Simulation summary

Compound & Symmetry & Theory & Result \\
\hline
TiCu$_{3}$ & P4/mmm & WC & electronic DOS in a window of about ±0.2 eV centered on the Fermi energy 0.683 states/eV per atom; mean Fermi speed 4.450 10⁵ m/s \\
IrZnGa & P$\bar{6}$2m & PBEsol & electronic DOS in a window of about ±0.2 eV centered on the Fermi energy 0.381 states/eV per atom; Hill-averaged shear modulus G$_{H}$ 52.21 GPa; Hill Young's modulus E$_{H}$ 142.4 GPa; elastic modulus C$_{11}$ 269.4 GPa; elastic modulus C$_{12}$ 181.5 GPa; elastic modulus C$_{13}$ 114.6 GPa \\
Zr$_{2}$AgIn & Pmmm & GAM & electronic DOS in a window of about ±0.2 eV centered on the Fermi energy 1.088 states/eV per atom; mean Fermi speed 3.373 10⁵ m/s; ħω_p (directional average) 4.461 eV; orientation-averaged ρλ product 10.41 10⁻¹⁶ Ω m² \\
SrPd2SiSb & I4mm & LDA & electronic DOS in a window of about ±0.2 eV centered on the Fermi energy 0.489 states/eV per atom \\